GaAg2Sr6 [Fmmm, orthorhombic] | r2SCAN | states at the Fermi level 0.68 per eV per atom